Compound, Space group, Case, Functional, Remark, Result
monoclinic HfO2, P21/c, "Ni on Hf's site, net spin 1 μB at charge -1 and 2 μB at charge -2", HISS, "the spin is unsure; such barriers missed their lab check, and real ones can be far lower", "classical electron-capture energy barrier from the crossing of the configuration-coordinate curves, initial charge -1 2.16 eV"
alpha-quartz SiO2, -, "O(i)–H(i) pair, total spin moment of 0 μB in the +1 charge state and 1 μB in the 0 charge state, with a metastable structure in the 0 charge state", r²SCAN, "a lower electronic state was found; the carrier changes its orbital on the way; one vibration describes it poorly; from an extrapolated curve; such barriers missed their lab check, and real ones can be far lower", "classical electron-capture energy barrier from the crossing of the configuration-coordinate curves, initial charge +1 0.02 eV"